First-principles data

compound & space group & case & method & remark & formation energy E$_{f}$ [eV] \\
\hline
cubic ZrOS & - & $\mathrm{V_{O}}^{0}$ center, O-rich & r2SCAN & - & 5.9 \\
MnTe2O5 & Pbcn & neutral Te vacancy, Te-rich & r2SCAN+U & - & 3.6 \\
Cu$_{7}$Ag & Fm-3m & $\mathrm{V_{Cu}}^{0}$ center, site 24d at 0 0.25 0.25, Cu-rich & r2SCAN & - & 1.0 \\
B2 RhAl & Pm-3m & neutral Rh vacancy, Rh-rich & r2SCAN & - & 2.0 \\
La3RhIn5 & P-62m & neutral In vacancy, site 2d at 1/3 2/3 0.5, In-rich & r2SCAN & - & 1.5 \\
wurtzite-kesterite Ag$_{2}$ZnSiS$_{4}$ & - & $\mathrm{V_{Si}}^{0}$ center, Si-rich & r2SCAN & - & 4.9 \\
tetragonal Mo$_{2}$B & - & $\mathrm{V_{B}}^{0}$ center, B-rich & r2SCAN & Another defect let the crystal relax to a form that is 6 meV per atom lower, so the crystal may be unstable, though in a metal so small a gain may come from the sampling of k-points & 2.2 \\
Sc$_{4}$HfN$_{5}$ & Immm & $\mathrm{V_{N}}^{0}$ center, site 4j at 0.5 0 0.3, N-rich & r2SCAN & - & 4.4 \\